DFT results

Calculations on a Zn interstitial in alpha-Al₂O₃ with r2SCAN meta-GGA yield a nearest-neighbour Zn–O distance, charge state +2 of 1.99 Å, a nearest-neighbour Zn–O distance, charge state 0 of 1.99 Å and a nearest-neighbour Zn–O distance, charge state -2 of 2.00 Å. With ωB97M-V//ωB97X-D3(BJ), we obtain for the gas-phase addition RuOF4 + NH3 → Ru(NH2)(OH)F4 (remark: not checked against measurements; spin-contaminated) an enthalpy of activation at 298 K (triplet pathway, from separated reactants) of 97.4 kJ/mol.